zincblende Si$_{0.5}$Ge$_{0.5}$, Ge$_{i}$ defect, an ordered alloy, charge +1, spin 1/2, about Cs symmetry, nucleus: Ge with 4 Ge at 2.44 to 2.60 Å and 1 Si at 2.47 Å, part of the defect, 2.47 Å from the atom with the most spin by hybrid DFT (HSE06) (remark: this charge is never the stable one; the isotropic part lacks core polarization) → principal ⁷³Ge hyperfine value (smallest in size) -31.3 MHz, principal ⁷³Ge hyperfine value (middle in size) -31.7 MHz, principal ⁷³Ge hyperfine value (largest in size) -36.4 MHz
diamond-cubic Ge (No. 227), V$_{Ge}$ defect, at the measured lattice, charge -1, spin 1/2, about Cs symmetry, nucleus: Ge with 3 Ge at 2.48 to 2.57 Å, 3.49 Å from the atom with the most spin, mean of 2 alike by hybrid DFT (HSE06) (remark: probably depends on the cell's size; sensitive to the k-mesh; the isotropic part lacks core polarization) → principal ⁷³Ge hyperfine value (smallest in size) -17.4 MHz, principal ⁷³Ge hyperfine value (middle in size) -18.2 MHz, principal ⁷³Ge hyperfine value (largest in size) -21.7 MHz